DFT results

Calculations on a Ga atom (bonded to 4 O at 1.83 to 1.88 Å) in reduced-density amorphous InGaZnO$_{4}$ (ρ = 4.75 g cm⁻³) (defect-free, quenched sample 5) with r2SCAN meta-GGA (remark: such values missed their lab check; a learned potential made the glass) yield a ⁷¹Ga quadrupolar coupling constant C_Q of -20.5 MHz and a η$_{Q}$ of 0.48.
Calculations on the reaction MoO2Cl2 → MoO2Cl* + Cl* (dissociative adsorption) on bare amorphous HfO2 (1.19 nm² cell) with r²SCAN+rVV10 (remark: not checked against measurements; one patch of a glass that a learned potential made) yield a product energy relative to the isolated reactants of -2.87 eV and a reaction energy (from the separated reactants to the product, at the best site found) of -3.81 eV.
Calculations on the reaction Ni(EtCp)2(g) + Si2H6(g) → NiSi2(s) + 2 cyclo[C(CCH2)CHCHCHCH](g) + 6 H2(g) with RPBE//rev-vdW-DF2 (remark: this method missed its lab check, putting depositions too far uphill) yield a ΔE$_{el}$ for the reaction of 3.60 eV, a free energy change of the reaction at 200 °C, 1 bar of each gas of -0.83 eV, a free energy change of the reaction at 300 °C, 1 bar of each gas of -1.57 eV and a free energy change of the reaction at 400 °C, 1 bar of each gas of -2.32 eV.
With r²SCAN+rVV10, we obtain for tricarbonyl(cycloheptatriene)molybdenum adsorbed on a full inhibitor layer of acetylacetone (enol) (bound by Hacac + OH* → C5H7O2* + H2O; 3.6 per nm²), less one molecule per cell, on amorphous Al2O3 with 7.2 OH per nm² (1.11 nm² cell) (remark: one patch of a glass that a learned potential made; the slab has a lower form) a closest approach of the molecule's H to any surface O atom of 2.43 Å, a height of the precursor Mo atom above the topmost heavy atom of the undisturbed layer of 1.6 Å and a q$_{Bader}$ of the adsorbed molecule of -0.01 e.
With transition-state theory on r²SCAN+rVV10, we obtain for an isolated Mo adatom on W(110) with 25% Cu in the top layer (remark: not checked against measurements; the added element's arrangement is assumed; the prefactor is assumed, and may be tenfold off) a k$_{ex}$ per path, adatom ↔ surface atom (T = 25 °C) of 3.2e-07 s⁻¹, a k$_{ex}$ per path, adatom ↔ surface atom (T = 100 °C) of 0.0019 s⁻¹, a k$_{ex}$ per path, adatom ↔ surface atom (T = 250 °C) of 40 s⁻¹ and a k$_{ex}$ per path, adatom ↔ surface atom (T = 400 °C) of 9900 s⁻¹.
Calculations on CH$_{3}$C(CH$_{2}$)CH$_{2}$* dissociation to CH$_{3}$C(CH)CH$_{2}$* + H* on the IrAl(110) surface exposing both Al and Ir with optB88-vdW//rev-vdW-DF2 (remark: not checked against measurements) yield an energy change of the surface reaction, each species adsorbed on its own of 0.12 eV.
Calculations on CaCu$_{5}$ (P6/mmm, No. 191) (r2SCAN structure) with LAK + Boltzmann transport with a constant mean free path (remark: the same calculation in r2SCAN missed its lab check) yield an apparent carrier concentration from the magnitude of the mean Hall coefficient at 295 K of 4.59 ×10²² cm⁻³ and a ratio of Hall mobility to mean free path (in nm) at 295 K of 1.42 cm² V⁻¹ s⁻¹.
With r2SCAN meta-GGA, we obtain for dissolved Co in HfN (Fm-3m) (rich limits set by the pure elements or spontaneous vacancies, ignoring other compounds) (remark: this method missed its lab check) an equilibrium activation energy Q for diffusion via Hf vacancies in the Hf-rich limit, measured from its lowest-energy site of 4.59 eV, an equilibrium E$_{a}$ for N-vacancy-assisted diffusion from the ground-state site, Hf-rich of 2.96 eV, an equilibrium E$_{a}$ for Hf-vacancy-assisted diffusion from the ground-state site, N-rich of 3.34 eV and an equilibrium activation energy Q for diffusion via N vacancies in the N-rich limit, measured from its lowest-energy site of 5.25 eV.